Simulation summary

## gas-phase ion-pair formation e⁻ + BMe2(NMe2) → BMe(NMe2)⁺ + CH3⁻ + e⁻
B2GP-PLYP-D3(BJ)//ωB97X-D3(BJ) results
remark: not checked against measurements
thermochemical threshold energy at 0 K: 9.89 eV

## gas-phase dissociative ionization e⁻ + SiF3(OiPr) → SiF2(OiPr) + F⁺ + 2 e⁻
r²SCAN-D4//ωB97X-D3(BJ) results
remark: not checked against measurements
thermochemical threshold energy at 0 K: 24.39 eV

## GeH₂⁻ formation from gaseous GeH₂(PH₃) by electron-induced dipolar dissociation with loss of PH₃⁺
B2GP-PLYP-D3(BJ)//ωB97X-D3(BJ) results
remark: not checked against measurements
thermochemical threshold energy at 0 K: 9.54 eV

## gas-phase ion-pair formation e⁻ + B(vinyl)Cl2 → BCl2⁺ + C2H3⁻ + e⁻
ωB97M-V//ωB97X-D3(BJ) results
remark: not checked against measurements
thermochemical threshold energy at 0 K: 11.56 eV

## the gas-phase dissociative electron attachment e⁻ + BMe2(NCO) → BMe2⁻ + NCO
r²SCAN-D4//ωB97X-D3(BJ) results
remark: not checked against measurements
thermochemical threshold energy at 0 K: 5.78 eV

## the gas-phase dissociative ionization e⁻ + Mg(O2CH) → Mg⁺ + O2CH + 2 e⁻
PBE0-D3(BJ)//ωB97X-D3(BJ) results
remark: not checked against measurements
thermochemical threshold energy at 0 K: 11.19 eV

## the gas-phase dissociative electron attachment e⁻ + Si3H8 → SiH(SiH3)2 + H⁻
ωB97M-V//ωB97X-D3(BJ) results
remark: not checked against measurements
thermochemical threshold energy at 0 K: 2.92 eV

## the gas-phase ion-pair formation e⁻ + SeH(OEt) → SeH⁻ + OEt⁺ (rearranged) + e⁻
B2GP-PLYP-D3(BJ)//ωB97X-D3(BJ) results
remark: not checked against measurements
thermochemical threshold energy at 0 K: 6.35 eV

## the gas-phase dissociative ionization e⁻ + ZrMeF2 → ZrMeF⁺ + F + 2 e⁻
r²SCAN-D4//ωB97X-D3(BJ) results
remark: not checked against measurements
thermochemical threshold energy at 0 K: 13.57 eV

## gas-phase dissociative electron attachment e⁻ + SiCl3(dmp) → SiCl3 + dmp⁻, dmp: 3-dimethylaminopropyl
ωB97M-V//ωB97X-D3(BJ) results
remark: not checked against measurements
thermochemical threshold energy at 0 K: 4.00 eV

## ion-pair production in the gas phase (e + MoOBr₂ → MoOBr⁺ + Br⁻ + e)
B2GP-PLYP-D3(BJ)//ωB97X-D3(BJ) results
remark: not checked against measurements
thermochemical threshold energy at 0 K: 8.75 eV

## gas-phase dissociative electron attachment e⁻ + MoCp2F → MoCp2⁻ + F
PBE0-D3(BJ)//ωB97X-D3(BJ) results
remark: not checked against measurements
thermochemical threshold energy at 0 K: 3.86 eV

## gas-phase dissociative electron attachment e⁻ + InMe2(SiMe3) → InMe(SiMe3) + CH3⁻
PBE0-D3(BJ)//ωB97X-D3(BJ) results
remark: not checked against measurements
thermochemical threshold energy at 0 K: 2.62 eV

## gas-phase O⁺ formation via e⁻ + PdO → Pd + O⁺ + 2e⁻
r²SCAN-D4//ωB97X-D3(BJ) results
remark: not checked against measurements
thermochemical threshold energy at 0 K: 16.65 eV

## gas-phase dissociative electron attachment e⁻ + In(MeCp)Me → In(MeCp)⁻ + CH3
r²SCAN-D4//ωB97X-D3(BJ) results
remark: not checked against measurements
thermochemical threshold energy at 0 K: 0.32 eV

## gas-phase dissociative electron attachment e⁻ + GaH2Me → GaHMe⁻ + H
CCSD(T)//ωB97X-D3(BJ) results
remark: not checked against measurements
thermochemical threshold energy at 0 K: 2.38 eV

## gas-phase DI channel e⁻ + MoCl₂I → 2e⁻ + MoCl₂⁺ + I
B2GP-PLYP-D3(BJ)//ωB97X-D3(BJ) results
remark: not checked against measurements
thermochemical threshold energy at 0 K: 11.33 eV

## gas-phase dissociative electron attachment e⁻ + n-C3F7OCH3 → n-C3F7⁻ + OCH3, parent molecule: heptafluoropropyl methyl ether
ωB97M-V//ωB97X-D3(BJ) results
remark: not checked against measurements
thermochemical threshold energy at 0 K: 2.21 eV

## gas-phase dissociative ionization e⁻ + Ni(CO)3(CNMe) → Ni(CO)3⁺ + CNMe + 2 e⁻, CNMe: methyl isocyanide
B2GP-PLYP-D3(BJ)//ωB97X-D3(BJ) results
remark: not checked against measurements; the double hybrid and the other functionals disagree
thermochemical threshold energy at 0 K: 11.43 eV

## gas-phase dissociative ionization e⁻ + Htriaz → (CH3)2CHNNNH + iPr⁺ + 2 e⁻, parent molecule: 1,3-diisopropyltriazene
B2GP-PLYP-D3(BJ)//ωB97X-D3(BJ) results
remark: this method's mean absolute error is over its lab check's limit
thermochemical threshold energy at 0 K: 10.63 eV

## gas-phase dissociative ionization e⁻ + HfH(vinyl)3 → HfH(vinyl)2⁺ + C2H3 + 2 e⁻
PBE0-D3(BJ)//ωB97X-D3(BJ) results
remark: not checked against measurements
thermochemical threshold energy at 0 K: 9.83 eV

## the gas-phase dissociative electron attachment e⁻ + Pt(CO)2(NH3) → Pt(CO)2⁻ + NH3
ωB97M-V//ωB97X-D3(BJ) results
remark: not checked against measurements
thermochemical threshold energy at 0 K: -0.38 eV

## electron-impact dissociative attachment of PbO₂ gas forming PbO and O⁻
CCSD(T)//ωB97X-D3(BJ) results
remark: not checked against measurements; some of this molecule's thresholds have a large triples correction
thermochemical threshold energy at 0 K: 0.28 eV

## the gas-phase dissociative electron attachment e⁻ + TiCpF2 → TiCpF + F⁻
B2GP-PLYP-D3(BJ)//ωB97X-D3(BJ) results
remark: not checked against measurements
thermochemical threshold energy at 0 K: 2.78 eV